First-principles data

With r2SCAN, we obtain for orthorhombic Sc2ZrNi4Si4 in Immm a σ_abs/V for a small spherical nanoparticle in water at λ = 400–700 nm of 15 μm²/μm³ and a σ_abs/V for a small spherical nanoparticle in water at λ = 700–1350 nm of 5.0 μm²/μm³.